{"formula": "Al2CuTi", "sg": "P4/mmm, tetragonal", "case": "point defect Vac_Cu^0, supercell of 32 atoms", "xc": "DFT (PBEsol)", "avg. 1NN radial relaxation around the defect (+ outward, − inward) [Å]": -0.036, "greatest distance moved by any host atom [Å]": 0.069}